DFT results

According to r2SCAN+U, Ba2Fe2O5 in Imma has an elastic stiffness constant C44 of 53.1 GPa, an elastic stiffness constant C55 of 41.4 GPa and an elastic stiffness constant C66 of 69.2 GPa.
According to HSE06, rhombohedral Ag₂Cr₃TaS₈ in R3̄m has a calculated VBM–CBM gap of 0.67 eV.
At the r²SCAN level, monoclinic U₂Mn₂C₃ in C2/m shows an atomic volume of 12.1 Å³/atom.
According to r²SCAN, Hf2Pd5Pt5 in C2/m has a Fermi-level density of states of 0.61 per eV per atom.
According to r²SCAN, orthorhombic Ca₅Pt₂Ag₂ in Cmce has an absorption cross section per particle volume (C_abs/V) for a small sphere immersed in water, 400 to 700 nm of 32 μm²/μm³ and an absorption cross section per particle volume (C_abs/V) for a small sphere immersed in water, 700 to 1350 nm of 7.4 μm²/μm³.
At the r2SCAN+rVV10 level, Cs2Mn3Te4 in Ibam shows a magnetic moment of 0.00 Bohr magnetons per atom.
According to r²SCAN, tetragonal RuOF in P4₂/m has a largest on-site spin moment (sphere-integrated) of 0.35 μB and a ΔE (lowest non-altermagnetic order minus lowest altermagnetic order) of -3.9 meV per magnetic atom.
At the r2SCAN+U level, orthorhombic Cu₂NpRuO₈ in Cmmm shows an atomic volume of 11.2 Å³/atom.
According to HSE06, RaFe2(P2O7)2 in P-1 has a calculated VBM–CBM gap of 4.12 eV.
At the r2SCAN+U level, monoclinic Ni₂Ge₃O₈ in C2/m shows an average spin moment per Ni atom including induced moments of 2 μB.
At the r²SCAN level, tetragonal Mo₂Rh₉Cu in P4/mmm shows a CIE L* of 89, a CIE 1976 a* coordinate of 1, a color parameter b* of 1 and a C*ab of 1.
At the r²SCAN level, rhombohedral Ag₆ZnGa₈ in R3̄ shows a CIE L* of 89, a CIE 1976 a* coordinate of 0.00, a color parameter b* of 0.00 and a C*ab of 0.00.
At the r²SCAN level, triclinic CuMgP₂O₇ in P1̄ shows a mh* at 15° from [11̄1] of 20 m0 and a mh* at 22° from [110] of 30 m0.
At the r²SCAN level, SmZrF7 in P21 shows an energy separation between the two highest valence bands of 0.00 eV.
At the r2SCAN+rVV10 level, Ba2BrCl3 in P-4m2 shows a shortest Ba–Cl distance of 3.17 Å and a shortest Ba–Br distance of 3.23 Å.
According to HSE06, orthorhombic InNb₄Te₈ in Imm2 has a max. abs. magnetic moment per Nb atom (within atomic spheres) of 0.43 μB.